Formula; Case; Method; Donor energy level below the bottom of the conduction band [eV]; Defect acceptor level above the valence band edge [eV]; Depth ΔE of the deepest defect level from the closer of E_c and E_v [eV]
wurtzite ZnO; nitrogen substituting for oxygen; r2SCAN, against HSE06's band edges; 1.72; 1.67; 0.86